Simulation summary

[MVS] BiSbTe₂Se₂ in Cm, 1/1 superlattice: hole eff. mass (directional harmonic avg.) = 0.215 m0
[GW (G₀W₀@r2SCAN)] Cd₃MgSe₂S₂ in R3m, 2/2 superlattice: theoretical band gap = 2.05 eV
[PET-OMat-S (machine-learned potential)] HfCoPdIn in P4/nmm: E_f = -0.49 eV/atom
[HSE06] InGa3N2As2 in P-4m2: mean density of states in a window of roughly ±0.4 eV centred on EF = 0.058 states/eV per atom
[PET-MAD-S 1.6 (machine-learned potential)] TiNbMoRu₄Ag in P4mm, 2/2 superlattice: cell volume per atom = 15.0 Å3/atom
[r²SCAN] antiperovskite Ti₃InN: cell volume per atom = 14.7 Å3/atom
[r²SCAN] CrFeIrPt in Pmm2, 2/2 superlattice (remark: not the ground state): ρ = 14.57 g/cm3, mean nearest-neighbor separation = 2.641 Å, a = 4.420 Å, cell parameter along the b axis = 11.20 Å, cell length c = 4.562 Å, mean interatomic distance between iridium and its 12 nearest neighbouring atoms = 2.706 Å
[optB88-vdW] TaNbRu₂Co₂Al₂ in P-4m2, 1/1 superlattice: mean density of states in a window of roughly ±0.4 eV centred on EF = 0.652 states/eV per atom, degree of spin polarisation around EF = 35.22 %, largest atomic spin magnetic moment = 0.749 μ_B